With PBEsol, we obtain for the band of the Si-N stretch of NH2 bonded to Si (2 modes per cell) at the reacting site after the step N-H* + Mo(NtBu)2(NMe2)2 → N-Mo(NtBu)2(NMe2)* + HNMe2 on β-Si3N4(0001) with surface densities of 6.0 nm⁻² for NH2 and 6.0 nm⁻² for NH (1.5 nm² cell) (remark: the product may have lower forms) a mean internuclear distance r of the bonds taking part in the stretch of 1.727 angstrom.